Simulation summary

formula, system, theory, remark, result
a single Mo adatom on Ta(110) with Sn in a quarter of its top layer, -, PBEsol, the same calculation in r2SCAN+rVV10 missed its lab check on metal adatoms; the added element's arrangement is assumed, "E_ads (vs. isolated atom, negative = bound) -5.193 eV"
bare molybdenum(110), "reaction Mo(CO)6 → Mo(CO)5* + CO* at a full inhibitor layer of (dimethylamino)trimethylsilane (bound by SiMe3(NMe2) → SiC5H14N* + ½ H2; 2.0 per nm²), 1.54 nm² supercell", rev-vdW-DF2//r²SCAN+rVV10, "not checked against measurements; the inhibitors move aside, over an unknown barrier", "ΔE, separated reactants → adsorbed products -3.47 eV"